At the DFT (PBEsol) level, cubic Ni3SnN (space group Pm-3m) (+3% biaxial strain in the (111) plane, other dimensions held) (remark: without LO-TO splitting) shows a highest-frequency Γ mode without LO–TO splitting of 428 cm^-1. According to EAM (force field), Ti3Mo2Pt (space group P4/mmm) (remark: without LO-TO splitting) has a highest-frequency Γ mode without LO–TO splitting of 248 cm^-1. According to MACE-MPA-0 (machine-learned potential), orthorhombic AcLuS3 (space group Cmcm) (remark: without LO-TO splitting) has a highest-frequency Γ mode without LO–TO splitting of 345 cm^-1. According to r2SCAN meta-GGA, monoclinic BaAgAuF6 (space group C2) (+6.75% shear strain between [001] and [010]) (remark: without LO-TO splitting) has a highest-frequency Γ mode without LO–TO splitting of 600 cm^-1. According to Stillinger-Weber (force field), Hg2SeTe (space group P3m1) (+2.25% uniaxial strain along [1-100], other dimensions held) (remark: without LO-TO splitting) has a highest-frequency Γ mode without LO–TO splitting of 203 cm^-1. At the r2SCAN meta-GGA level, tetragonal ordered Cd0.75Hg0.25Pt (space group I4/mmm) (on the lattice of Cd3Pt4Zn) (remark: without LO-TO splitting) shows a highest-frequency Γ mode without LO–TO splitting of 190 cm^-1. According to DFT (PBEsol), tetragonal Hf7Ir (space group I4/mmm) (remark: without LO-TO splitting) has a highest-frequency Γ mode without LO–TO splitting of 168 cm^-1. According to PET-MAD-S 1.6 (machine-learned potential), Rb2NaCaF6 (space group Fm-3m) (at 6 GPa) (remark: without LO-TO splitting) has a highest-frequency Γ mode without LO–TO splitting of 513 cm^-1.